Calculated properties

| crystal | symmetry | functional | me* [m_e] |
|---|---|---|---|
| Ti2N2O | Cmc21 | DFT-PBE | 0.93 |